DFT results

crystal, space group, functional, calculated direct band gap [eV]
TaLa2NaRb4O8, Cmce, HSE06, 4.30